[LDA] AlBNSb [R3m]: Debye characteristic temperature from elastic data = 471.4 K
[PBEsol] ordered Hg0.5Zn0.5S [No. 156]: Debye characteristic temperature from elastic data = 226.4 K
[PBEsol] ordered PbTe0.25S0.75 [No. 221]: Debye characteristic temperature from elastic data = 213.9 K
[PBEsol] Rb4Cl3F [Pm-3m]: Debye characteristic temperature from elastic data = 182.1 K
[r²SCAN] tantalum niobium silicide TaNbSi [No. 156]: Debye characteristic temperature from elastic data = 267.3 K
[PBEsol] hexagonal NiSe: Debye characteristic temperature from elastic data = 271.1 K
[PBEsol] MoRu2Al [Fm-3m]: Debye characteristic temperature from elastic data = 437.3 K
[PBEsol] ordered Ge0.5Si0.5O2 [No. 65]: Debye characteristic temperature from elastic data = 908.3 K
[PBE] B2 YAu [Pm-3m]: Debye characteristic temperature from elastic data = 202.8 K
[r²SCAN] intermetallic TiMo2 [No. 139]: Debye characteristic temperature from elastic data = 436.4 K
[PBEsol] mercury zinc telluride HgZn2Te3 [No. 119]: Debye characteristic temperature from elastic data = 186.5 K
[PBEsol] rhombohedral GeTe: Debye characteristic temperature from elastic data = 253.2 K; vs measured: Debye temperature = 166 K (calorimetric, from liquid-helium-range heat capacity)
[PET-OMAD-S (machine-learned potential)] hafnium tantalum boride Hf3TaB8 [No. 191]: Debye characteristic temperature from elastic data = 648.2 K
[LDA] potassium niobium oxide KNbO2 [No. 194]: Debye characteristic temperature from elastic data = 623.6 K
[PBEsol] zirconium tungsten nitride ZrWN [No. 156]: Debye characteristic temperature from elastic data = 452.9 K
[PBEsol] intermetallic NbCoCuAl [No. 99]: Debye characteristic temperature from elastic data = 471.2 K
[PET-OMAD-S (machine-learned potential)] AlBN2 [No. 115]: Debye characteristic temperature from elastic data = 1150 K
[PBEsol] D022 TaAl3: Debye characteristic temperature from elastic data = 521.1 K
[PET-OMAD-S (machine-learned potential)] GeO2 [I41/amd]: Debye characteristic temperature from elastic data = 606.7 K; vs measured: GeO2 (amorphous): Debye temperature = 309 K (low-temperature limit)
[PBEsol] Ge2SiC [No. 115]: Debye characteristic temperature from elastic data = 516.6 K
[PBEsol] lutetium cobalt boride LuCo3B2 [No. 191]: Debye characteristic temperature from elastic data = 563.2 K; vs measured: Debye temperature = 476 K (calorimetric, specific heat)
[PBEsol] In2PN [No. 160]: Debye characteristic temperature from elastic data = 288.8 K
[LDA] InBN2 [P-4m2]: Debye characteristic temperature from elastic data = 663.3 K
[r²SCAN] niobium silicide Nb2Si [No. 164]: Debye characteristic temperature from elastic data = 335.9 K
[r²SCAN] NbIr [P4/mmm]: Debye characteristic temperature from elastic data = 360.7 K
[PBEsol] intermetallic CuAl [No. 194]: Debye characteristic temperature from elastic data = 401.9 K
[PBE] K4HBr3 [No. 221]: Debye characteristic temperature from elastic data = 182.7 K
[PBEsol] TiHfCN [No. 156]: Debye characteristic temperature from elastic data = 591.8 K
[PBEsol] stishovite (SiO2), under 8 GPa pressure: Debye characteristic temperature from elastic data = 1191 K; vs measured: SiO2 (stishovite, P42/mnm) at ambient pressure: Debye temperature = 1152 K (298 K)
[PET-OMAD-S (machine-learned potential)] In3PAsSb [No. 44]: Debye characteristic temperature from elastic data = 221.0 K
[PBEsol] TaNbMo2 [Fm-3m], on the lattice of TaWMo2: Debye characteristic temperature from elastic data = 384.4 K
[LDA] Ba3CdO4 [Pm-3m]: Debye characteristic temperature from elastic data = 307.9 K